* beta-Si3N4, substitutional Ge on the Si site, neutral, 1e20 defects/cm³: PBEsol (partly with r²SCAN force constants) + T-matrix and Boltzmann transport (remark: the same calculation in r2SCAN missed its lab check; this method makes the pure crystal's conductivity far too high) 300 K lattice thermal conductivity k⊥c 68.7 W/m·K, lattice thermal conductivity along the c axis at 300 K 129 W/m·K
* MoS2–WS2 bilayer stacked AbA–CbC with the upper WS2 layer rotated in plane by 180°, sites lettered from the bottom, anions in capitals, strained to a common lattice, in an applied vertical field D/ε0, positive upward, atoms held fixed: LDA (remark: not checked against measurements) energy relative to AbA BaB stacking at 2 V/nm 27.57 meV per unit cell
* Rh(110) with one top-layer Rh atom replaced by P: RPBE on rescaled rev-vdW-DF2 geometries (remark: the same calculation in rev-vdW-DF2 missed its lab check on pure metals) substitutional impurity formation energy (μ_P set by gaseous PH3 minus 3/2 H2, μ_Rh by bulk solid Rh) -1.93 eV, impurity segregation energy, E(this site) − E(same site type 5.2 Å deep) -1.81 eV
* monoclinic (P21/c) HfO2 with Ti on 6.25% of the cation sites, clamped to the polar phase's (001) plane at -1% biaxial strain, in its own lowest orientation, one quasi-random Hf30Ti2O64 cell: r²SCAN+rVV10 (remark: not checked against measurements) shortest axis of the pseudocubic unit cell 4.949 Å, intermediate pseudocubic lattice constant 5.170 Å, longest pseudocubic axis 5.270 Å
* amorphous Si44N62H26 (a model of SiN:H at 20 at.% H concentration), reaction Si-H + CH3OH → Si-OCH3 + H2 of one molecule with one Si-H bond, at one 1.47 Å bond picked for a low transition state, with the attacked Si bonded to 1 H and 3 N, and the leaving H to 1 Si, at the transition state: r²SCAN+rVV10 (remark: the glass is a bond-switching model) imaginary frequency (rest of the glass fixed) 1103 1/cm, Si–H distance (attacked atom to leaving atom) 1.70 Å, d(Si–O) between the attacked atom and the O from the molecule 1.80 Å, d(O_molecule–H_transferred) 1.27 Å, distance between the leaving H and the transferred H 0.97 Å
* clean Si(111)-2×2 with adatoms, band of the antisymmetric Si-H stretch of SiH3 bonded to Si (one mode per cell) at the reacting site after the step Si2H6(g) → Si2H5* + H* (at an adatom and the nearest rest atom (bare Si and bare Si)), 1.5 nm² cell: PBEsol (remark: not checked against measurements; the product may have lower forms; rough, from few k-points) per-cell infrared absorption intensity summed over x and y in the surface plane 27 km/mol
* Mo(110), with half a layer of O in threefold hollows (2×1), C atom (bonded to H, O and C, and to 2 Mo of the surface) of intact adsorbed butanal, coverage 0.89 per nm²: RPBE ΔSCF on r²SCAN+rVV10 geometries (remark: not checked against measurements) core-level C 1s binding-energy shift (relative to C bonded to H, O and C in gaseous butanal, after adding the adsorbate-free surface's work function) -3.65 eV
* N vacancy near the interface of a Si3N4 layer on the polar faces of Al0.25Ga0.75N, 1.4 Å into the Al0.25Ga0.75N from interface 1, the metal face, (0001), of Al0.25Ga0.75N against Si3N4, total charge +1, reaction: the N vacancy + H2 → 2 H on its cations: HSE06 (remark: one path at one site in one model; the start is hardly a minimum; not checked against measurements) forward barrier height 0.01 eV, energy of reaction (final minus initial state) -1.87 eV
* Pca2_1 ZrO2 (011) slab in vacuum (8 cation layers), polar axis c, at -3% biaxial strain, bare, faces named by its polarization as cut: r²SCAN+rVV10 (remark: not checked against measurements; the film left that phase as it relaxed, and what it became depends on the search) average M–O_3c bond length on the positive polar face 2.13 Å, average Bader charge of 3-fold coordinated O on the positive polar surface -1.31 e
* O_i at the (113) twin in C54 TiSi2, most stable interstitial site, one solute atom per 0.72 nm², with a the shortest axis and c the longest: r²SCAN (remark: not checked against measurements) segregation energy relative to an interstitial site in bulk TiSi2 (negative = favourable) -2.10 eV
* P21/c Hf0.5Zr0.5O2 with 6.25% of the cations replaced by Ti, clamped to the polar phase's (001) plane at -3% biaxial strain, in its own lowest orientation, one quasi-random Hf15Zr15Ti2O64 cell: LDA (remark: not checked against measurements) shortest axis of the pseudocubic unit cell 4.827 Å, intermediate pseudocubic lattice constant 5.030 Å, longest pseudocubic axis 5.335 Å
* one cobalt atom on an unsupported 1H-WS2 monolayer with two neighbouring sulfur vacancies on the upper side, where it lands from above: r²SCAN+rVV10 Bader charge of Co 0.13 e, Hirshfeld spin population of Co, N↑ − N↓ 1.56 Bohr magnetons, total magnetic moment 1 Bohr magnetons, nearest-neighbor Co–W distance 2.47 Å
* NaCl-type Al0.67Sc0.33N with titanium substituting for 2.08% of the cations and carbon for 2.08% of the anions, stress-free, one quasi-random Al31Sc16TiCN47 cell: r²SCAN (remark: the same calculation in r2SCAN+rVV10 missed its lab check) ΔE relative to wurtzite 138.8 meV per formula unit
* otherwise H-passivated 4H-SiC(000-1) surface with bilayer-high steps, reaction F* + H* → HF(g) (recombinative desorption) at two neighbouring atoms of a step's edge (Si-F and Si-H), 2.62 nm² cell: r²SCAN+rVV10 (remark: not checked against measurements; a structure isn't fully relaxed; its electronic state is in doubt) reaction energy with products at infinite separation 4.63 eV
* O_i in a-In-Zn-O (In:Zn = 2:1), at a site where it rests at charge 0 as a peroxide ion, with O bonded to In at 2.07 Å, In at 2.37 Å, and O bonded to Zn at 2.02 Å, In at 2.26 Å, In at 2.28 Å: DD-PBE0 (remark: a learned potential made the glass; not checked against measurements, and a related check on crystals missed; a single hole may be bound too weakly; one site in one model; includes a lasting rearrangement of the glass) effective U of the defect -0.85 eV
* bare Cu(111) surface, full inhibitor layer of tris(dimethylamino)(methyl)silane (bound by SiMe(NMe2)3 → SiC7H20N3* + ½ H2), 1.48 nm² cell, 2.0 molecules per nm²: r²SCAN+rVV10 (remark: this method missed its lab check on layers' densities and losses; the full layer is unfavourable at 200 °C and 100 Pa; this layer may not form) layer-averaged reaction energy per molecule -0.19 eV, ΔE_rxn for re-adsorbing the most weakly bound molecule -0.18 eV